Simulation summary

Crystal; Case; Method; Remark; Result
amorphous SiOₓ with x = 1.5 (modelled as Si44O66); reaction Si-O + NH3 → Si-NH2 + H-O of one molecule with one Si-O bond, at one 1.64 Å bond picked for a low transition state, with the attacked Si bonded to 3 O and 1 Si, and the leaving O to 2 Si at an angle of 141° to the bond, at the transition state; r²SCAN+rVV10; the glass is a bond-switching model; "imag. freq. (rest of host fixed) 563 cm-1; Si(attacked)–O(leaving) distance 2.40 Å; d(Si–N) between the attacked atom and the N from the molecule 1.82 Å; distance between the attacking molecule's nitrogen and the transferring hydrogen 1.21 Å; distance of the transferred hydrogen atom from the leaving oxygen atom 1.26 Å"
methylated silica glass (SiCOH) with equal numbers of methyl groups and Si atoms (simulation cell Si22C22O33H66); reaction Si-O + CH3OH → Si-OCH3 + H-O of one molecule with one Si-O bond, TS structure, for one Si–O bond (1.64 Å, Si–O–Si angle 127°) chosen for a low-lying TS, with 3 O and 1 C around the attacked Si and 2 Si around the leaving O; r²SCAN+rVV10; the glass is a bond-switching model; "imag. freq. (rest of host fixed) 58 cm-1; Si(attacked)–O(leaving) distance 1.92 Å; d(Si–O) between the attacked atom and the O from the molecule 1.85 Å; distance between the attacking molecule's oxygen and the transferring hydrogen 1.53 Å; distance of the transferred hydrogen atom from the leaving oxygen atom 1.03 Å"
silicon-rich a-SiN:H ([H] = 13 at.%, cell composition Si52N56H16); reaction Si-Si + NH3 → Si-NH2 + H-Si of one molecule with one Si-Si bond, at one 2.37 Å bond picked as typical, with the attacked Si bonded to 2 N and 2 Si, and the leaving Si to 1 H, 2 N and 1 Si at angles of 100°, 114° and 119° to the bond, at the transition state; r²SCAN+rVV10; "the glass is a bond-switching model; other bonds change too; the highest of 2 saddles; a higher saddle may lie on the way"; "imag. freq. (rest of host fixed) 1185 cm-1; Si···Si separation between the attacked centre and the departing atom 3.86 Å; d(Si–N) between the attacked atom and the N from the molecule 1.81 Å; distance between the attacking molecule's nitrogen and the transferring hydrogen 2.67 Å; distance of the transferred hydrogen atom from the leaving silicon atom 1.70 Å"
amorphous GeS2; reaction Ge-S + H2S → Ge-SH + H-S of one molecule with one Ge-S bond, at one 2.15 Å bond picked for a low transition state, with the attacked Ge bonded to 3 S, and the leaving S to 2 Ge at an angle of 105° to the bond, at the transition state; r²SCAN+rVV10; "a learned potential made the glass; the attacked bond doesn't fully break"; "imag. freq. (rest of host fixed) 902 cm-1; Ge(attacked)–S(leaving) distance 2.34 Å; d(Ge–S) between the attacked atom and the S from the molecule 2.31 Å; distance between the attacking molecule's sulfur and the transferring hydrogen 1.76 Å; distance of the transferred hydrogen atom from the leaving sulfur atom 1.60 Å"
amorphous Si4O5N2; reaction Si-O + HBr → Si-Br + H-O of one molecule with one Si-O bond, at one 1.61 Å bond picked as typical, with the attacked Si bonded to 3 O and 1 N, and the leaving O to 2 Si at an angle of 149° to the bond, at the transition state; r²SCAN+rVV10; "a learned potential made the glass; the attacked bond doesn't fully break"; "imag. freq. (rest of host fixed) 372 cm-1; Si(attacked)–O(leaving) distance 1.81 Å; d(Si–Br) between the attacked atom and the Br from the molecule 2.76 Å; distance between the attacking molecule's bromine and the transferring hydrogen 3.10 Å; distance of the transferred hydrogen atom from the leaving oxygen atom 0.98 Å"
amorphous Ga2O3 network; reaction Ga-O + NH3 → Ga-NH2 + H-O of one molecule with one Ga-O bond, at the transition state for one representative 1.84 Å Ga–O bond, attacked Ga coordinated by 4 O, leaving O by 3 Ga at 114° and 114° to that bond; r²SCAN+rVV10; "a learned potential made the glass; other bonds change too; the attacked bond doesn't fully break"; "imag. freq. (rest of host fixed) 910 cm-1; Ga(attacked)–O(leaving) distance 1.87 Å; d(Ga–N) between the attacked atom and the N from the molecule 2.34 Å; distance between the attacking molecule's nitrogen and the transferring hydrogen 1.43 Å; distance of the transferred hydrogen atom from the leaving oxygen atom 1.13 Å"
amorphous LaAlO3; reaction La-O + H2 → La-H + H-O of one molecule with one La-O bond, at one 2.5 Å bond picked as typical, with the attacked La bonded to 8 O, and the leaving O to 1 Al and 3 La at angles of 92°, 98° and 104° to the bond, at the transition state; r²SCAN+rVV10; "a learned potential made the glass; other bonds change too; leaves out any barrier to the bond's final parting"; "imag. freq. (rest of host fixed) 521 cm-1; La(attacked)–O(leaving) distance 2.66 Å; distance between the attacked La and the attacking H of the molecule 2.62 Å; interatomic distance between the reacting molecule's attacking H and the migrating H 1.83 Å; distance of the transferred hydrogen atom from the leaving oxygen atom 0.98 Å"
amorphous Zn2SiO4 network; reaction Zn-O + H2 → Zn-H + H-O of one molecule with one Zn-O bond, at a typical 1.94 Å Zn–O bond (attacked Zn with CN = 4 to O, leaving O bound to 1 Si + 2 Zn, angles 101° and 134° to the bond), at the saddle point; r²SCAN+rVV10; "a learned potential made the glass; other bonds change too; reducing the cations instead may be far more favourable"; "imag. freq. (rest of host fixed) 457 cm-1; Zn(attacked)–O(leaving) distance 2.58 Å; distance between the attacked Zn and the attacking H of the molecule 1.69 Å; interatomic distance between the reacting molecule's attacking H and the migrating H 1.04 Å; distance of the transferred hydrogen atom from the leaving oxygen atom 1.17 Å"
amorphous Hf2Si2O5N2; reaction Hf-O + H2 → Hf-H + H-O of one molecule with one Hf-O bond, at one 2.21 Å bond picked for a low transition state, with the attacked Hf bonded to 6 O, and the leaving O to 3 Hf at angles of 99° and 137° to the bond, at the transition state; r²SCAN+rVV10; "a learned potential made the glass; other bonds change too; the attacked bond doesn't fully break; a higher saddle may lie on the way"; "imag. freq. (rest of host fixed) 679 cm-1; Hf(attacked)–O(leaving) distance 2.76 Å; distance between the attacked Hf and the attacking H of the molecule 1.97 Å; interatomic distance between the reacting molecule's attacking H and the migrating H 1.01 Å; distance of the transferred hydrogen atom from the leaving oxygen atom 1.24 Å"